Calculated properties

Sc6AgTe2 (P-62m), (10-10) surface, 13.5 Å film by DFT-HSE06 (remark: doubtful: it includes the strain energy of another functional's geometry) → surface energy σ 0.93 J m-2
NaCs2AsBr6 (Fm-3m), neutral Cu at an interstitial site (Cu(i)), supercell size: 30 atoms by DSH → calculated ε(lowest unoccupied) − ε(highest occupied) 3.219 eV, M_tot per cell 1 μ_B, largest local magnetic moment (spin contribution) 0.759 μ_B
Sc5ZrRh6 (Cmmm), (010) surface, 13.5 Å film by DFT-r2SCAN → density of states N(E) averaged over approximately EF ± 0.2 eV 0.618 states/eV per atom
InSbS (Cm) by HSE12 → calculated band gap 1.61 eV
cubic NbBaO3, Cl atom occupying an O lattice site (Cl(O)), 1/24 substitution by DFT-HSE06 (remark: doubtful) → density of states N(E) averaged over approximately EF ± 0.4 eV 0.232 states/eV per atom
ScZrGe (P4/nmm), (001) surface, 7.5 Å film by GAM → surface energy σ 0.79 J m-2
HfAg2RbCsSe4 (P2), neutral Hf on the Ag site (Hf(Ag)) (site 2 of 2), 36-atom cell, μi = μi(pure element) by r2SCAN+D3(BJ) (remark: doubtful: it includes the strain energy of another functional's geometry) → energy of formation 0.71 eV
Re3HfS4Te4 (R3m), neutral Hf interstitial (Hf(i)), 24-atom cell, μi = μi(pure element) by DFT-r2SCAN → energy of formation 0.00 eV
Ir3Ca2Si (R-3m), neutral Ir on the Si site (Ir(Si)), 24-atom cell, μi = μi(pure element) by DFT-PBEsol → energy of formation 1.34 eV
BiIn6Sb2Se3 (C2/m) by DFT-PBEsol → mean Sb–neighbor distance (6 nearest neighbors) 2.957 Å, mean Bi–neighbor distance (6 nearest neighbors) 3.008 Å
Zr5C2N3(110) surface (I4/mmm), 6.9 Å thick by DFT-HSE06 (remark: doubtful) → WF 2.63 eV
Rh4Co5 (I4/mmm), Fe substituting for Co (next to 8 Co and 4 Rh), 1 in 15 by DFT-r2SCAN → lattice constant a 7.802 Å, unit-cell edge length c 3.712 Å, mean dopant–neighbour distance over the 12 closest atoms 2.582 Å, atomic volume change ΔΩ/Ω0 0.480 %